the aqueous cleavage of the Si-N bond of SiF3-N(SiH3)2 (a cluster model of silicon nitride) by F⁻, 2 further explicit waters, etchant at 1 mol/L, associative path; PBE0-D3(BJ)/SMD//B3LYP-D4 (remark: this method missed its lab check); Gibbs free energy of the product complex relative to the separated reactants at 25 °C: -61.8 kJ/mol
aqueous-phase scission of the silicon–oxygen bond in Si(OH)2F-OSi(OH)3 (a molecular model for SiO2) by H3PO4, 4 additional explicit water molecules, 1 M etchant, associative mechanism; ωB97M-V/SMD//B3LYP-D4 (remark: this method missed its lab check); Gibbs free energy of the product complex relative to the separated reactants at 25 °C: 36.1 kJ/mol
aqueous-phase Si–O bond scission in the SiO2 model cluster Si(OSiH3)3-OH by H2O with the assistance of F⁻, 3 additional explicit water molecules, 1 M etchant, associative mechanism; ωB97M-V/C-PCM//B3LYP-D4 (remark: this method missed its lab check); Gibbs free energy of the product complex relative to the separated reactants at 25 °C: 21.6 kJ/mol
the aqueous cleavage of the Mo-O bond of MoO2(OH)-OMoO2OH (a cluster model of MoO3) by H2SO4, 3 further explicit waters, etchant at 1 mol/L, its parts already together, a path on which the metal first binds the new group; LC-ωPBE-D3(BJ)/SMD//B3LYP-D4 (remark: this method missed its lab check; includes the metal's uptake of water; the metal may hold too few waters; forms with a further bridge, which can be much lower, were left out); Gibbs free energy of the product complex relative to the separated reactants at 25 °C: 15.8 kJ/mol
HF-induced splitting of Zr(OH)F2-OZr(OH)3 (ZrO2 model cluster) at its Zr–O bond with H3O⁺ as co-reactant under aqueous conditions, explicit solvation by 3 extra waters, 1 molar etchant in preassociated form, bond from metal to entering group formed first; LC-ωPBE-D3(BJ)/SMD//B3LYP-D4 (remark: this method missed its lab check; includes the metal's uptake of water; the metal may hold too few waters; forms with a further bridge, which can be much lower, were left out); Gibbs free energy of the product complex relative to the separated reactants at 25 °C: -159.0 kJ/mol
hydrolysis of the B-O bond in B(OH)2-OSi(OH)3 (a borosilicate glass cluster model) by water in aqueous solution, model with 2 extra explicit waters, reacting associatively in pure water; PBE0-D3(BJ)/SMD//B3LYP-D4 (remark: this method missed its lab check); Gibbs free energy of the product complex relative to the separated reactants at 25 °C: 4.4 kJ/mol
aqueous cleavage of the Si-Si bond of Si(NH2)3-SiH3 (a cluster model of silicon-rich nitride) by OH⁻, 3 additional explicit water molecules, 1 M etchant, associative mechanism; DLPNO-CCSD(T)/CBS//B3LYP-D4 plus ωB97M-V/SMD solvation (remark: this method missed its lab check); Gibbs free energy of the product complex relative to the separated reactants at 25 °C: -98.0 kJ/mol
the aqueous cleavage of the Ge-O bond of Ge(OH)3-OGe(OH)3 (a cluster model of GeO2) by H3PO4, 1 further explicit water, etchant at 1 mol/L, associative path; r²SCAN-D4/SMD//B3LYP-D4 (remark: this method missed its lab check); Gibbs free energy of the product complex relative to the separated reactants at 25 °C: 1.0 kJ/mol